Computed values

amorphous oxide with a metal composition of In:Ga:Zn = 1:3:6, Zn atom (bonded to 4 O; 3.04 Å from the defect) at an O vacancy (charge +2; the missing O was bonded to 1 In and 3 Zn; nearest metals Zn at 2.2 Å, Zn at 2.2 Å, Zn at 2.3 Å, In at 2.4 Å and Zn at 3.0 Å) by r2SCAN meta-GGA (remark: not checked against measurements; a learned potential made the glass; includes a lasting rearrangement of the glass; without the cell's charged background, about 0.2 eV higher per unit of positive charge; with the core hole its sign may differ) -> initial-state Zn 1s binding-energy shift (relative to its element's mean in the defect-free film) 0.05 eV, initial-state Zn 1s binding-energy shift (relative to the same atom without the defect) 0.57 eV
amorphous Ga-Zn mixed oxide with a molar Ga-to-Zn ratio of 1:5, Zn atom (bonded to 5 O; 2.63 Å from the defect) at interstitial H (charge -1; as a hydroxyl; nearest metals Zn at 2.4 Å, Zn at 2.5 Å, Zn at 2.6 Å, Zn at 2.6 Å and Zn at 2.8 Å) by r2SCAN meta-GGA (remark: not checked against measurements; a learned potential made the glass; it may ionize in a larger cell; metals trap two of the electrons, and in HSE06 such forms are almost never as stable as charge +1; includes a lasting rearrangement of the glass; without the cell's charged background, about 0.2 eV higher per unit of positive charge; with the core hole its sign may differ) -> initial-state Zn 1s binding-energy shift (relative to its element's mean in the defect-free film) -0.25 eV, initial-state Zn 1s binding-energy shift (relative to the same atom without the defect) 0.11 eV
amorphous In-Zn oxide (In:Zn = 1:2), Zn atom (bonded to 4 O; to 5 O without the defect; 2.94 Å from the defect) at an O vacancy (charge +2; the missing O was bonded to 2 In and 2 Zn; nearest metals In at 2.4 Å, Zn at 2.5 Å, Zn at 2.7 Å, In at 2.8 Å and Zn at 2.9 Å) by r2SCAN meta-GGA (remark: not checked against measurements; a learned potential made the glass; includes a lasting rearrangement of the glass; without the cell's charged background, about 0.2 eV higher per unit of positive charge; with the core hole its sign may differ) -> initial-state Zn 1s binding-energy shift (relative to its element's mean in the defect-free film) -0.31 eV, initial-state Zn 1s binding-energy shift (relative to the same atom without the defect) 0.00 eV
amorphous Ga-Zn oxide (Ga:Zn = 1:2), Zn atom (bonded to 4 O; 3.91 Å from the defect) (the higher in shift of 2 such) at an O vacancy (charge +2; the missing O was bonded to 1 Ga and 3 Zn; nearest metals Ga at 2.1 Å, Zn at 2.3 Å, Zn at 2.4 Å, Zn at 2.5 Å and Zn at 3.2 Å) by r2SCAN meta-GGA (remark: not checked against measurements; a learned potential made the glass; without the cell's charged background, about 0.2 eV higher per unit of positive charge; with the core hole its sign may differ) -> initial-state Zn 1s binding-energy shift (relative to its element's mean in the defect-free film) 0.36 eV, initial-state Zn 1s binding-energy shift (relative to the same atom without the defect) 0.26 eV